| formula | symmetry | method | bulk modulus K [GPa] | lab value |
|---|---|---|---|---|
| wurtzite AlAs | P63mc | DFT (r2SCAN) | 76 | AlAs (zincblende, F-43m): bulk modulus = 77 GPa |